Compound; Space group; Method; Formation enthalpy [eV/atom]
Ga4Mg4P3N; I4mm; DFT (r2SCAN); -0.4
MgCdSe2; Pmc2_1; r2SCAN+SOC; -1.1
AlBaSr2; P4mm; SevenNet-0 (machine-learned potential); 0.0
HfLu2MgO6; R-3; r2SCAN+D3(BJ)-ATM; -3.6